LuMn2 [No. 63] by r2SCAN → largest atomic moment 3.59 μB, magnetisation 1.28 T
ZrOCl2 [P63/mmc] by HSE06 → computed band gap 3.83 eV
quadruple perovskite LaCu3Ru4O12, double counting: fixed, kelvin: 600 by PBEsol+DMFT at 600 K with a fixed double counting → magnetic ions' share of the states at the poorer edge of the gap by DMFT, taken as 0 if there is no gap or a wide band sets it 0.0 %
Cs3VS4 [Cmc21] by PBE → density 3.18 g/cm³, energy above competing phases 32 meV/atom, cohesive energy 3.68 eV/atom
Ba3Ga2Sn2 [No. 71] by r2SCAN → density 5.33 g/cm³, energy above competing phases -9 meV/atom, cohesive energy 3.36 eV/atom, states at Fermi level 0.32 per eV per atom
Cs2P2Se6 [No. 71] by HSE06 → computed least direct gap 1.83 eV
Na4Be3Si3As2 [Pmm2] by r2SCAN+rVV10 → density 2.53 g/cm³, energy above competing phases 58 meV/atom, cohesive energy 3.32 eV/atom
UVB4 [No. 65] by r2SCAN → volume 10.1 Å³ per atom